First-principles data

Task: estimate the r²SCAN result for a single In ↔ Sc site swap in ScNi2In intermetallic (No. 225) (charge: 0).
Answer: total energy change on exchanging the positions of two nearby atoms 1.40 eV